First-principles data

Formula, Symmetry, Case, Functional, Remark, Result
free-standing (100) slab of polar orthorhombic (Pca21) Hf0.5Zr0.5O2 with 6 cation layers, -, "polar axis ∥ c, Hf–Zr alternating planes, 1×2 cell, bare, 1 Ca on Hf and 1 V_O per 51 Å² cell, dopants at the outermost cation layer of the lower-vacuum-level face (as found before doping)", r2SCAN on r2SCAN+rVV10 geometries, not checked against measurements, "energy of solution per Ca ion, rock-salt CaO taken up, monoclinic HfO2 given off -0.118 eV per Ca; change in vacuum level difference upon doping (initially higher-E_vac face minus initially lower-E_vac face) 0.68 eV"
HfO2, Pca21, "N on O's site, on the O site with 3 Hf neighbours at a mean 2.10 Å, net spin 1 μB at charge +4 and 0 μB at charge +3", DD-r2SCAN, it has rearranged away from the named sites; one charge is never the lowest (negative U); such values missed their lab check, "reorganization energy in charge state +4, from the optimized geometry of charge state +3 1.41 eV; dimensionless Huang–Rhys coupling constant S for the defect relaxing in charge state +4 from its charge +3 geometry 36; effective vibrational quantum ħΩ at charge +4 along the generalized coordinate Q between charge states +4 and +3 34 meV; reorganization energy in charge state +3, from the optimized geometry of charge state +4 1.48 eV; dimensionless Huang–Rhys coupling constant S for the defect relaxing in charge state +3 from its charge +4 geometry 39; effective vibrational quantum ħΩ at charge +3 along the generalized coordinate Q between charge states +4 and +3 33 meV"
bare (101)-oriented anatase TiO2 substrate, -, "ordered monolayer of the phosphonic acid C6H6F9O3P (R-PO(OH)2 → RPO3H* + H*, R = 1H,1H,2H,2H-perfluorohexyl, H* on a surface anion), Γ = 3.45 molecules nm⁻², 2/cell", r2SCAN+rVV10 on rev-vdW-DF2 geometries, this kind of calculation missed its lab check; such changes were mostly too negative, coating-induced vacuum level shift without band bending 0.51 eV
reaction Rh(EtCp)(CO)2* + O* → Rh(EtCp)(CO)* + CO2* on Rh(111) precovered with 7.6 O per nm², -, in-plane cell area 1.57 nm², harmonic transition-state theory on RPBE//rev-vdW-DF2, "the layer rearranges into a higher form than its reference, and a lower one may exist; the layer has a lower arrangement that the search missed; the search may have missed a lower arrangement of the layer; may be too fast, as any rise to the separated fragments isn't counted", "200 °C forward rate constant per site at unit coverages, log10(k/s⁻¹) -1.2; 300 °C forward rate constant per site at unit coverages, log10(k/s⁻¹) 1.2; 400 °C forward rate constant per site at unit coverages, log10(k/s⁻¹) 2.9"
clean Ir(111), -, "band of the rock of CH2 bonded to two C (the lower in wavenumber of 2 such; 2 modes per cell) at the reacting site after the step Ru(EtCp)2 → C14H17Ru* + H* (Ru(EtCp)2 dissociates at a C-H bond of an ethyl's CH3), in-plane cell area of 1.0 nm²", r2SCAN+rVV10, the product may have lower forms, relative contribution of the named vibration to the band 29 %
monoclinic ZrO2, -, "(Ti_Zr + Mg_Zr) complex, charge state -2", r²SCAN, -, Bader charge on a single O atom at 3.0 Å from the defect centre -1.33 e; Bader charge on a single O atom at 3.2 Å from the defect centre -1.34 e; Bader charge on a single O atom at 3.6 Å from the defect centre -1.33 e; Bader charge on a single O atom at 3.9 Å from the defect centre -1.35 e; average Bader charge of 2 O atoms 4.1 Å from the defect center -1.36 e; Bader charge on a single Zr atom at 4.3 Å from the defect centre 2.65 e
a shorted capacitor of polar (Pca21) ZrO2 (001) between Ti-ended TiN(111) electrodes, -, "8 cation planes thick, rock-salt TiN strained to fit the film, abrupt single-domain model, polarization counted from cubic fluorite, with 1 O removed for each outermost cation at its top interface", TASK on r2SCAN+rVV10 geometries, "not checked against measurements; a band edge is near the Fermi level in r2SCAN+rVV10, so carriers may spill into the film; electrons in the film probably pin an interface's barrier; such voltages were far off in lab checks, mostly with the wrong sign", "built-in potential difference at zero D field (electron SBH, top minus bottom) 0.07 V"
iridium oxide (IrO2), P4_2/mnm, "Y diffusion by exchange with a vacancy, substitutional on the Ir site, paired with V_Ir", RPBE on r2SCAN geometries, not checked against measurements; a structure wasn't relaxed in its final electronic state; activation energies built on it missed their lab check, "E_m along [001] 4.03 eV; upper bound on the barrier to 3D long-range migration, E_m 4.03 eV; maximum saddle-point energy of the dopant-moving jumps, with the lowest dopant–vacancy pair as zero 2.53 eV"